DFT results

Calculations on CuPt-ordered Ga0.5Al0.5As with DFT-PBE yield a softest optical mode frequency at q = 0 (negative if unstable) of 66.23 cm^-1.
With PBE+D3, we obtain for Ca4SnAs [I4mm] a softest optical mode frequency at q = 0 (negative if unstable) of 76.67 cm^-1.
With r²SCAN+D3(BJ), we obtain for Ge2SiC [P-6m2] (pressure: 1.5 GPa) a softest optical mode frequency at q = 0 (negative if unstable) of -203.2 cm^-1.
Calculations on CaAl2HfO6 [I-42m] with SevenNet-l3i5 (machine-learned potential) yield a softest optical mode frequency at q = 0 (negative if unstable) of -232.1 cm^-1.
With PET-OMat-S (machine-learned potential), we obtain for HfCrN2 [Imm2] a softest optical mode frequency at q = 0 (negative if unstable) of 92.14 cm^-1.
With PET-OMat-S (machine-learned potential), we obtain for RuNbMo2O10 [P4mm] a softest optical mode frequency at q = 0 (negative if unstable) of 90.84 cm^-1.
With SCAN, we obtain for a 2D form of InGaSSe a softest optical mode frequency at q = 0 (negative if unstable) of 53.23 cm^-1.
Calculations on LaAu3GeAl [P2/m] with PET-OMat-S (machine-learned potential) yield a softest optical mode frequency at q = 0 (negative if unstable) of -28.55 cm^-1.
Calculations on Zr3SiO8 [P-43m] (on the lattice of Zr3TiO8) with DFT-PBEsol yield a softest optical mode frequency at q = 0 (negative if unstable) of 111.3 cm^-1, a mean high-frequency relative permittivity of 5.128, a mean long-wavelength refractive index of 2.264 and a birefringence Δn (ne − no) of 0.000.
Calculations on SiGe3 [P3m1] with GFN1-xTB (tight binding) yield a softest optical mode frequency at q = 0 (negative if unstable) of 45.24 cm^-1.
Calculations on CaNiCl5 [C2/c] with PET-OMat-S (machine-learned potential) yield a softest optical mode frequency at q = 0 (negative if unstable) of 25.70 cm^-1.
With r²SCAN+D3(BJ), we obtain for niobium oxytribromide (NbOBr3) [C2/m] a softest optical mode frequency at q = 0 (negative if unstable) of 30.15 cm^-1.
With MACE-MPA-0 (machine-learned potential), we obtain for YLiOTe [P3m1] a softest optical mode frequency at q = 0 (negative if unstable) of 74.09 cm^-1.
Calculations on half-Heusler NbFeBi [F-43m] with BLYP yield a softest optical mode frequency at q = 0 (negative if unstable) of 156.9 cm^-1.
With PBE+D3, we obtain for cubic antiperovskite Ca3NP a softest optical mode frequency at q = 0 (negative if unstable) of 95.89 cm^-1.
Calculations on Pb2OSe [P-4m2] (on the lattice of Pb2OS) with rVV10 yield a softest optical mode frequency at q = 0 (negative if unstable) of -123.2 cm^-1.